formula	symmetry	system	theory	remark	result
4H-SiC	P6_3mc	Cl_C–B_Si pair, 4H polytype, charge +1, spin 1/2, on the hexagonal site of C and the quasi-cubic site of Si, about C1 symmetry, nucleus: C with 4 Si at 1.83 to 1.91 Å, 1.83 Å from the atom with the most spin	PBEsol on HSE06 geometries	-	¹³C Fermi contact term a 29.5 MHz; axial component b of the carbon-13 hyperfine tensor (A∥ = a + 2b) 1.27 MHz; spin density integrated over the atom's Voronoi cell 0.028 electrons
amorphous HfO2 capped with amorphous La2O3	-	O atom (bonded to 3 La at 2.31 to 2.36 Å; 3.9 Å from the defect's centre; 6.3 Å into the amorphous La2O3 from the interface) at an O vacancy (charge +2; 3.5 Å into the amorphous La2O3 from the interface) in a stack	HSE	one small model of the interface; includes a wider rearrangement of the stack	q_O (IAO, ground state) -0.72 e